Calculated properties

formula & space group & theory & E_form [eV atom⁻¹] \\
\hline
Mg₆GaSn₂ & Immm & OFR2 & -0.18 \\
Sr₂La₂CoFeO₈ & Cmmm & r²SCAN & -2.79 \\
ZnV₂O₆ & C2/c & r²SCAN+U & -2.21 \\
Ti2NbC2 & R-3m & r²SCAN & -0.78 \\
SrPb₃S₄ & R3̄m & optB86b-vdW & -1.02 \\
Ba2LuSbO6 & Fm-3m & r²SCAN+rVV10 & -3.03 \\
La2FeSn4 & Amm2 & r²SCAN & -0.57 \\
Sc₂HfN₃ & Immm & r²SCAN & -2.17 \\